DFT results

Task: estimate the r²SCAN+rVV10 result for a Hf atom (in C6H18HfN3; bonded to 3 N, and to 3 O of the surface) of the adsorbed product of the step O-H* + Hf(NMe2)4 → O-Hf(NMe2)3* + HNMe2 on hydroxylated monoclinic ZrO2(001), with 7.5 bridging OH per nm² (coverage 0.93 per nm²) (remark: the product may have lower forms).
Answer: shortest Hf–N bond length 2.06 Å, longest Hf–N bond 2.18 Å, length of the shortest bond from hafnium to surface oxygen 2.14 Å, longest Hf–O(surf) bond length 2.24 Å and height along the surface normal, measured from the adsorbate-free slab's topmost heavy atom 1.1 Å